Simulation summary

1. YbBiSb (space group Amm2): r2SCAN (remark: doubtful: it includes the strain energy of another functional's geometry) formation energy -0.67 eV/atom
2. zinc-blende ZnSe (space group F-43m): PBEsol formation energy -0.67 eV/atom; vs observed: formation enthalpy = -164.54 kJ/mol, or -0.85267 eV/atom (298 K)
3. 2H-WTe$_2$, free-standing 2D crystal, layer number N = 1: PET-MAD-S 1.6 (machine-learned potential) (remark: doubtful: it includes the strain energy of another functional's geometry) formation energy -0.06 eV/atom
4. ordered Hf$_{0.125}$Zr$_{0.125}$Ti$_{0.75}$N (space group P2/m, monoclinic): PBE formation energy -1.71 eV/atom
5. In$_3$NPAs (space group P3m1, trigonal): r²SCAN+D3(BJ) (remark: doubtful: it includes the strain energy of another functional's geometry) formation energy -0.11 eV/atom
6. ordered Sn$_{1.5}$Ge$_{0.5}$NBr, free-standing 2D crystal: SevenNet-0 (machine-learned potential) (remark: doubtful: it relaxed to a cell whose proportions differ from the given one's by over 8%) formation energy -0.15 eV/atom
7. SnSi$_5$ (space group P2$_1$/m, monoclinic): PBEsol formation energy 0.07 eV/atom
8. RuPt$_2$RhNi$_2$ (space group C2, monoclinic): PBEsol formation energy 0.02 eV/atom
9. VOCl (space group Pmmn, orthorhombic), free-standing 2D crystal, layer number N = 1: LDA (remark: doubtful: it includes the strain energy of another functional's geometry) formation energy -2.01 eV/atom
10. KRbSn$_2$O$_3$ (space group R-3m, rhombohedral): r2SCAN formation energy -1.58 eV/atom
11. MgHg3Te4 (space group P-43m): PBEsol formation energy -0.32 eV/atom
12. ordered MoS$_{0.5}$Se$_{1.5}$ (space group Pmn2$_1$, orthorhombic), free-standing 2D crystal, layer number N = 1: r²SCAN+D3(BJ) formation energy -0.74 eV/atom
13. anatase-type SnO$_2$: LAK (remark: doubtful: it includes the strain energy of another functional's geometry) formation energy -1.95 eV/atom; vs observed: SnO2 (tetragonal, P42/mnm): formation enthalpy = -580.7 kJ/mol (298 K)
14. Ru2PSb (space group Pmn21): PBE formation energy -0.26 eV/atom
15. Ir2B3 (space group C2/m): optB88-vdW (remark: doubtful: it includes the strain energy of another functional's geometry) formation energy -0.11 eV/atom
16. LiGeTaO$_5$ (space group Pnma, orthorhombic): PBEsol (remark: doubtful: it includes the strain energy of another functional's geometry) formation energy -2.37 eV/atom
17. Ca6N2SbAs (space group Fm-3m): WC formation energy -1.33 eV/atom
18. ordered Hf$_{0.5}$Ti$_{0.5}$SeTe (space group Pm, monoclinic), free-standing 2D crystal, layer number N = 1: rev-vdW-DF2 formation energy -0.91 eV/atom
19. TaHfS2Se2 (space group #6): PET-OMat-S (machine-learned potential) (remark: doubtful: it includes the strain energy of another functional's geometry) formation energy -1.15 eV/atom
20. Si3C2Ge (space group Imm2): PET-OMAD-S (machine-learned potential) formation energy 0.07 eV/atom
21. LiMgZnMn$_3$O$_8$ (space group R3m, rhombohedral): PBE (remark: doubtful: it includes the strain energy of another functional's geometry) formation energy -1.97 eV/atom
22. SnSiO4 (space group Pnc2): PBEsol formation energy -2.13 eV/atom
23. Fe$_2$Ni$_3$ (space group C2/m, monoclinic): PBEsol formation energy -0.03 eV/atom
24. ordered W$_{0.5}$Mo$_{0.5}$O$_3$ (space group Pmn2$_1$, orthorhombic), free-standing 2D crystal, layer number N = 1: r²SCAN+rVV10 formation energy -2.14 eV/atom